Computed values

Crystal & Space group & Case & Method & Remark & Result \\
\hline
InAlAsSb & R3m & neutral H interstitial, 28-atom cell & PBEsol & - & max. displacement of host atoms 0.336 Å \\
MgHgS2 & P4/mmm & (110) surface, 16.3 Å film & LDA & doubtful: it includes the strain energy of another functional's geometry & surface energy 0.6 J/m^2 \\
ordered CdSe₀.₂₅Te₀.₇₅ & P3m1 & tellurium-site phosphorus (site 1 of 3), site fraction 1/12 & PBE & - & calculated widest gap in the density of states around EF 0.361 eV; calculated highest occupied to lowest unoccupied eigenvalue gap 0.000 eV \\
Nb₃N₅ & Cmcm & (001)-oriented surface, slab thickness = 10.3 Å & PW91 & - & CBM depth below vacuum 3.8 eV \\